Simulation summary

At the SevenNet-0 (machine-learned potential) level, beta-quartz GeO2 shows a formation energy from the elements of -1.61 eV/atom. In the lab, GeO2 (amorphous) shows a formation enthalpy of -128.3 kcal/mol, or -1.855 eV/atom (298 K, glass).
According to rev-vdW-DF2, Ge2Bi3SbTe8 (Pm, no. 6) has a formation energy from the elements of -0.17 eV/atom.
At the rSCAN level, Cu3TaSeS3 (R3m, no. 160) (remark: doubtful: it includes the strain energy of another functional's geometry) shows a formation energy from the elements of -0.71 eV/atom.
At the optB86b-vdW level, Si2CGe (R3m, no. 160) (remark: doubtful: it includes the strain energy of another functional's geometry) shows a formation energy from the elements of 0.36 eV/atom.